Simulation summary

hybrid DFT (HSE06) predicts that the (100) surface of Pd2Ni (space group I4/mmm) (4.1 Å film) has a DOS within ~0.2 eV of EF of 0.347 states/eV per atom, a spin polarisation in the vicinity of the Fermi level of -24.42 % and a maximum site-projected spin moment of 1.528 μB.
DFT (r2SCAN) gives LiMn3Pt4Sn4 (space group P-43m) a magnetic moment per atom of 1.00 Bohr magnetons per atom.